crystal; case; functional; remark; mean defect-induced phonon scattering rate at 2 THz [ns⁻¹]; mean defect-induced phonon scattering rate at 3 THz [ns⁻¹]; mean defect-induced phonon scattering rate at 4 THz [ns⁻¹]; mean defect-induced phonon scattering rate at 6 THz [ns⁻¹]; mean defect-induced phonon scattering rate at 8 THz [ns⁻¹]; mean defect-induced phonon scattering rate at 12 THz [ns⁻¹]
β-silicon nitride; carbon at the nitrogen position (C_N), 1 × 10²⁰ cm⁻³ defects of charge -1 at the N(2c) site on the C3 axis, excluding scattering by free carriers; r2SCAN + T-matrix and Boltzmann transport; "this method missed its lab check on dopants that give free carriers; the defect's scattering is probably a little low; the change in the bonds probably reaches beyond the atoms calculated; this method makes the pure crystal's conductivity far too high"; 0.090; 0.66; 1.7; 18; 23; 21